DFT results

Within r²SCAN+rVV10, CaLaRuZn4 [#129] is found to have a formation energy per atom of -0.29 eV/atom.
AcBr2Cl [#63] was studied in r²SCAN+rVV10, where its formation energy per atom equals -2.53 eV/atom.
Pt5TlAs [#123] was studied in r²SCAN, where its formation energy per atom equals -0.18 eV/atom.
Ga2S3 [#166] was studied in r²SCAN+rVV10, where its formation energy per atom equals -0.67 eV/atom. Experiment gives Ga2S3 (Cc) a formation enthalpy of -122.8 kcal/mol (298 K).
NaAlBr4 [#88] was studied in r²SCAN+rVV10, where its formation energy per atom equals -1.44 eV/atom.
Within r²SCAN+rVV10, BaTlBi [#156] is found to have a formation energy per atom of -0.76 eV/atom.
Within r²SCAN, CaThIr2P2 [#164] is found to have a formation energy per atom of -1.20 eV/atom.
Within r²SCAN, CaMgHg2 [#225] is found to have a formation energy per atom of -0.46 eV/atom.
Na2InSb [I4/mmm] was studied in r²SCAN, where its formation energy per atom equals -0.30 eV/atom.
Li3TlSi [R3m] was studied in r²SCAN, where its formation energy per atom equals -0.17 eV/atom.
Within GGA-PBEsol, CaAcN3 [Cm] is found to have a formation energy per atom of -0.79 eV/atom.
LiSbBr4 [#52] was studied in r²SCAN+rVV10, where its formation energy per atom equals -0.97 eV/atom.
RbInSi2S6 [#140] was studied in r²SCAN+rVV10, where its formation energy per atom equals -0.91 eV/atom.
Sr3Mn4Hg2P6 [#12] was studied in r²SCAN+rVV10, where its formation energy per atom equals -0.74 eV/atom.
Within r²SCAN+rVV10, Tl3BaInI6 [#161] is found to have a formation energy per atom of -0.98 eV/atom.
HgIn2TaSe2 [#187] was studied in r²SCAN+rVV10, where its formation energy per atom equals -0.49 eV/atom.